Computed values

1. MoW2Sn6 (C222): DFT (LDA) mean W–neighbor distance (10 nearest neighbors) 2.927 Å